Calculated properties

compound & space group & system & functional & result & expt. \\
\hline
layered LiRhO$_2$ & - & - & MACE-MPA-0 (machine-learned potential) & V/N 9.8 Å³/atom & - \\
Na & Im-3m & -0.5% biaxial strain in the (110) plane & vdW-DF2 & mean density of states in a window of roughly ±0.2 eV centred on E$_F$ 0.423 states/eV per atom; Fermi-surface average of v$_F$ 11.52 10⁵ m/s; direction-averaged Drude plasma frequency 6.275 eV; ⟨ρλ⟩ (orientational average) 13.77 10⁻¹⁶ Ω m²; elastic strain energy -0.004 meV/atom; mean in-plane stress σ$_∥$ (positive = tensile) -0.044 GPa & unstrained Na (Im-3m): plasma energy = 5.91 eV (from optical plasma edge, core polarisation neglected) \\